formula & case & method & remark & E$_{TS}$ − E$_{IS}$ without zero-point energy [eV] \\
\hline
outward F diffusion at the Si-terminated h-MoSi$_{2}$(10-11) surface & least strongly bound atom of the F adlayer (5.6 nm⁻², 4 per cell), from its lowest-energy site within 2.15 Å below the surface to its lowest-energy adsorption site, other adatoms remaining on the surface & rev-vdW-DF2 & not checked against measurements; metastable, as a structure with a displaced host atom lies lower; the saddle leads to a state with another adatom moved; not the effective barrier, as the route passes a lower minimum that would trap the atom & 0.22 \\